First-principles data

We ran HSE on N on O's site in monoclinic HfO2 (space group P21/c) (on the O site with 3 Hf neighbours at a mean 2.08 Å, net spin 1 μB at charge +2 and 0 μB at charge +1, in a metastable form at charge +2) (remark: one charge is never the lowest (negative U); such values missed their lab check) and found that its Franck–Condon shift dFC in charge state +2, from the geometry of charge state +1 is 1.32 eV, its S (q = +2, from the q = +1 geometry) is 32, its effective vibrational energy ħΩ of the charge +2 state along the +2/+1 configuration coordinate is 36 meV, its Franck–Condon shift dFC in charge state +1, from the geometry of charge state +2 is 1.37 eV, its S (q = +1, from the q = +2 geometry) is 33 and its effective vibrational energy ħΩ of the charge +1 state along the +2/+1 configuration coordinate is 36 meV.